Simulation summary

According to DFT (LDA), a Sn atom occupying an In lattice site (site 4 of 5) in In5Ga2PSb6 (R3m) (x_Sn = 6.67%) has a theoretical HOMO-LUMO gap of 0.000 eV.

At the DFT (PBEsol) level, an ordered ZnS0.2Te0.8(100) slab (Imm2) (thickness t = 6.3 Å) shows a conduction band minimum below the vacuum level of 3.76 eV.

According to PET-MAD-S 1.6 (machine-learned potential), an Y2Pt4InAl(10-10) slab (P-3m1) (thickness t = 3.8 Å) has a surface energy γ of 1.91 J m⁻².

At the DD-RSH-CAM level, Cd5ZnS6 (Pm) shows a theoretical maximum gap around the Fermi energy of 2.767 eV and a theoretical HOMO-LUMO gap of 2.767 eV.

According to DFT (r2SCAN), Cd substituting for Pt (next to 3 Pt and 3 Te) in mitrofanovite Pt3Te4 (R-3m) (1 in 12) has an a-axis lattice constant of 4.035 Å, a c of 37.11 Å, an average distance from the impurity site to the 6 nearest atoms of 2.816 Å and a per-atom volume change ΔV/V0 of 1.744 %.

According to DFT (r2SCAN), Pr3Tl (Pm-3m) has a density of electronic states g(E) within roughly 0.4 eV on either side of the Fermi level of 1.768 states/eV per atom, a near-EF spin polarization of 67.40 % and a highest spin moment of any atom of 2.618 Bohr magnetons.

According to hybrid DFT (HSE06), a neutral Cu-on-Mo antisite defect (next to 12 Al) in WMo3Cu2Al10 (Cmmm) (32-atom simulation cell, with respect to the elemental phases) (remark: doubtful: it includes the strain energy of another functional's geometry) has a defect formation energy of 1.92 eV.

According to hybrid DFT (HSE06), an InSnSb(11-20) slab (R3m) (thickness t = 8.5 Å) has a theoretical Eg of 0.00 eV.

According to rev-vdW-DF2, BaGa5 (P6/mmm) has a density of electronic states g(E) within roughly 0.2 eV on either side of the Fermi level of 0.492 states/eV per atom.

At the DFT (r2SCAN) level, the (100) surface of TiPd5Cu2 (I4/mmm) (5.9 Å film) shows a surface energy γ of 1.88 J m⁻².

At the r2SCAN+D3(BJ)-ATM level, K3OBr (P4/mbm) shows a theoretical Eg of 1.42 eV.

At the HSE12s level, a TaAu4(110) slab (I4/mmm) (thickness t = 6.2 Å) shows a density of electronic states g(E) within roughly 0.2 eV on either side of the Fermi level of 0.411 states/eV per atom.

According to hybrid DFT (HSE06), MgTbNi (Cmcm) has a density of electronic states g(E) within roughly 0.2 eV on either side of the Fermi level of 0.496 states/eV per atom, a near-EF spin polarization of -1.75 % and a highest spin moment of any atom of 6.093 Bohr magnetons.

According to DFT (PBEsol), Ti2Ru3Ga (P-3m1) has a density of electronic states g(E) within roughly 0.4 eV on either side of the Fermi level of 0.569 states/eV per atom.

At the r2SCAN+SOC level, a neutral missing Te atom in Sc3Sb2Te (P6_3/mmc) (48-atom supercell) shows a density of electronic states g(E) within roughly 0.4 eV on either side of the Fermi level of 0.437 states/eV per atom.

According to r2SCAN+SOC, a neutral B-on-Pt antisite defect (3-fold site) in Pt9Cu3B5 (P-62m) (34-atom supercell) has a density of electronic states g(E) within roughly 0.4 eV on either side of the Fermi level of 0.322 states/eV per atom.